DFT results

Calculations on bcc Mo asymmetric Σ75 (3 -4 0)/(2 -11 10) GB, 52.2° misorientation, with interstitial F (site 16 of 129, sorted from most to least stable with an ML potential, 0.67 solute atoms nm⁻²) with PBEsol + Landauer transport (remark: the same calculation in r2SCAN missed its lab check on pure metals' clean boundaries) yield an increase in resistance-area product over the clean boundary of 0.009 fΩ m², an areal resistance of 0.915 fΩ m², a mean electron reflection probability for incidence from the (3 -4 0) grain of 53.0 %, a mean electron reflection probability for incidence from the (2 -11 10) grain of 52.3 % and a specific Landauer conductance (per unit area) of 0.5756 ×10¹⁵ S/m².